compound; case; theory; remark; initial-state chemical shift of the In 1s binding energy from its mean in the defect-free film [eV]; In 1s binding energy shift without final-state effects, relative to the same atom in the absence of the defect [eV]
amorphous 10:1:1 indium-gallium-zinc oxide; "In atom (bonded to 5 O; 3.52 Å from the defect) at an O vacancy (charge +2; the missing O was bonded to 3 In and 1 Zn; nearest metals In at 2.5 Å, In at 2.5 Å, In at 2.6 Å, Zn at 2.7 Å and In at 3.3 Å)"; DFT (r2SCAN); "not checked against measurements; a learned potential made the glass; without the cell's charged background, about 0.2 eV higher per unit of positive charge; with the core hole its sign may differ"; -0.11; -0.07
In-Zn-O in the amorphous phase (In:Zn at. ratio 1:2); "In atom (bonded to 5 O; to 6 O without the defect; 4.00 Å from the defect) at interstitial H (charge -1; as H on metal; nearest metals Zn at 1.6 Å, Zn at 1.8 Å, Zn at 2.3 Å, Zn at 3.1 Å and In at 3.3 Å)"; DFT (r2SCAN); "not checked against measurements; a learned potential made the glass; usually not the lowest form at this charge; includes a lasting rearrangement of the glass; without the cell's charged background, about 0.2 eV higher per unit of positive charge; with the core hole its sign may differ"; -0.08; -0.17
amorphous In2O3; "In atom (bonded to 6 O; 3.84 Å from the defect) at interstitial H (charge -1; as H on metal; nearest metals In at 1.9 Å, In at 1.9 Å, In at 2.6 Å, In at 2.6 Å and In at 3.8 Å)"; DFT (r2SCAN); "not checked against measurements; a learned potential made the glass; usually not the lowest form at this charge; without the cell's charged background, about 0.2 eV higher per unit of positive charge; with the core hole its sign may differ"; -0.15; -0.03
amorphous 4:2:3 indium-gallium-zinc oxide; "In atom (bonded to 6 O; 2.58 Å from the defect) at interstitial H (charge +1; as a hydroxyl; nearest metals Zn at 2.2 Å, Zn at 2.6 Å, In at 2.6 Å, In at 2.7 Å and In at 2.8 Å)"; DFT (r2SCAN); "not checked against measurements; a learned potential made the glass; without the cell's charged background, about 0.2 eV higher per unit of positive charge; with the core hole its sign may differ"; 0.03; 0.10
In-Zn-O in the amorphous phase (In:Zn at. ratio 1:1); "In atom (bonded to 6 O; 2.82 Å from the defect) at interstitial H (charge -1; as a hydroxyl; nearest metals Zn at 2.5 Å, In at 2.6 Å, In at 2.7 Å, Zn at 2.8 Å and In at 2.8 Å)"; DFT (r2SCAN); "not checked against measurements; a learned potential made the glass; it may ionize in a larger cell; metals trap two of the electrons, and in HSE06 such forms are almost never as stable as charge +1; includes a lasting rearrangement of the glass; without the cell's charged background, about 0.2 eV higher per unit of positive charge; with the core hole its sign may differ"; -0.03; -0.07
amorphous 3:1:2 indium-gallium-zinc oxide; "In atom (neighbours O at 2.06, 2.06, 2.11 and 2.14 Å; nearest metal Zn at 3.19 Å; 2.31 Å from the defect) at an O vacancy (charge +2; the missing O was bonded to 2 In and 1 Ga; nearest metals In at 2.3 Å, In at 2.4 Å, Ga at 2.6 Å, Zn at 3.4 Å and Ga at 3.5 Å)"; DFT (r2SCAN); "not checked against measurements; a learned potential made the glass; without the cell's charged background, about 0.2 eV higher per unit of positive charge; with the core hole its sign may differ"; 0.97; 0.61
amorphous InGaZnO4; "In atom (bonded to 5 O; 3.80 Å from the defect) at interstitial H (charge -1; as H on metal; nearest metals Zn at 1.7 Å, Ga at 1.7 Å, Ga at 3.1 Å, In at 3.4 Å and In at 3.4 Å)"; DFT (r2SCAN); "not checked against measurements; a learned potential made the glass; usually not the lowest form at this charge; includes a lasting rearrangement of the glass; without the cell's charged background, about 0.2 eV higher per unit of positive charge; with the core hole its sign may differ"; 0.16; -0.25
amorphous 4:1:1 indium-gallium-zinc oxide; "In atom (bonded to 5 O; 3.95 Å from the defect) at an O vacancy holding one H (charge +1; as H on metal; the missing O was bonded to 2 In and 1 Ga; nearest metals In at 2.0 Å, In at 2.2 Å, Ga at 2.9 Å, In at 3.3 Å and In at 3.9 Å)"; DFT (r2SCAN); "not checked against measurements; a learned potential made the glass; includes a lasting rearrangement of the glass; without the cell's charged background, about 0.2 eV higher per unit of positive charge; with the core hole its sign may differ"; 0.28; 0.02